Simulation summary

When Ti2MoGa (Fm-3m) is calculated with r²SCANh, the net spin moment is 0.0 μ_B/atom.
We ran HSE06+D3 on monoclinic Cd₃ZrSe₂Cl₆ (#3) and found that its calculated bandgap is 2.6 eV.
When orthorhombic TaO₂I (#63) is calculated with r2SCAN meta-GGA, the ρ_calc is 7.15 g/cm3, the formation energy ΔEcp relative to the most competing phases is -18 meV/atom and the atomization energy per atom is 6.07 eV/atom.
When AgF3 (P212121) is calculated with r²SCAN+rVV10, the ΔEf is -1.2 eV/atom.
We ran r2SCAN meta-GGA on tetragonal ThIrSi₃ (#107) and found that its net spin moment is 0.0 μ_B/atom.
When rhombohedral AlRhO₃ (#160) is calculated with r2SCAN meta-GGA, the ΔEf is -2.1 eV/atom.
We ran r²SCAN+rVV10 on monoclinic LiAuSe₂ (#15) and found that its ΔEf is -0.5 eV/atom.
When orthorhombic Rb₂Pt₃Se₄ (#69) is calculated with r²SCAN+rVV10, the average volume per atom is 27 Å³ per atom.
We ran r2SCAN meta-GGA on monoclinic Au₅Cd (#12) and found that its ΔEf is -0.1 eV/atom.
When trigonal Rb₄V₂O₇ (#164) is calculated with r2SCAN meta-GGA (remark: or more), the maximum eigenvalue of the hole effective-mass tensor is 50 m₀.
We ran r²SCAN+rVV10 on orthorhombic Y₆B₇F₆ (#38) and found that its optical transmission window width above the lowest-energy plasmon is 0.00 eV, its width of the photon-energy range with indefinite permittivity is 1.48 eV, its chroma √(a*² + b*²) is 12, its color coordinate L* is 63, its CIELAB a* is -11 and its b* is -6.
We ran a learned potential, harmonic, on a structure that the potential relaxed and DFT didn't on tetragonal Lu₇Y₂Pd₆Cu (#99) (element: Y) and found that its lowest Γ-point optical phonon frequency from a machine-learned potential (negative if imaginary) is 21 cm⁻¹, its ω_max(Γ) (MLIP, no LO-TO splitting) is 142 cm⁻¹, its lowest cell-doubling zone-boundary phonon frequency (MLIP, imaginary modes shown as negative) is 11 cm⁻¹, its largest imaginary phonon frequency from a machine-learning potential (given as negative, 0 if none) is 0 cm⁻¹, its maximum phonon frequency (machine-learning potential) is 164 cm⁻¹ and its average vibrational frequency calculated with a machine-learned force field is 95 cm⁻¹.
When triclinic CdIn₂Te₃Se (#1) is calculated with r²SCAN+rVV10, the ΔEf is -0.5 eV/atom.
We ran HSE06 hybrid DFT on AgBiSn3Te5 (R3m) and found that its calculated bandgap is 0.4 eV.
When Li2HgSCl2 (Cmc21) is calculated with DFT (PBEsol), the ΔEf is -1.3 eV/atom.
We ran DFT (PBEsol) on rhombohedral LiCa₂Pd₃ (#166) and found that its ρel-ph (T = 300 K, lowest-resistivity direction) is 10.32 uOhm cm, its resistivity anisotropy ρ_max/ρ_min is 1.30, its phonon contribution to the electrical resistivity at 77 K (Ziman formula) is 1.95 uOhm cm, its relative temperature coefficient of the electron-phonon resistivity, d(ln ρ)/dT, at room temperature is 0.36 % per K, its Drude transport lifetime τtr at room temperature is 24.5 fs and its plasma frequency (PBEsol) is 4.23 eV.